First-principles data

| crystal | system | method | shortest H_ads–Hf_surf bond distance [Å] | largest Δd(H-H) on adsorption [Å] |
|---|---|---|---|---|
| H₂ adsorbed at the bare (-111) face of monoclinic HfO₂ | intact molecule, surface coverage 0.76 nm^-2 | r²SCAN+rVV10 | 2.48 | 0.011 |